PBEsol predicts that cubic NbAgCo4 in F-43m, #216 has a mean atomic volume of 12 Å³ per atom.

r2SCAN gives Y2Pt2In in Immm a mean atomic volume of 22 Å³ per atom.

HSE06 gives hexagonal titanium monocarbide in P-6m2, #187 (remark: without LO-TO splitting) a highest optical phonon frequency at Γ of 407 1/cm.

r2SCAN gives tetragonal Fr3ScF6 in I4/m, #87 (with the lattice vectors of Fr3LuF6) a lowest optical phonon frequency at Γ (imaginary shown as negative) of 12.41 1/cm, an average electronic part of the relative permittivity of 2.299, a zero-frequency electronic refractive index (directional average) of 1.516 and an optical birefringence (extraordinary minus ordinary) of 0.007.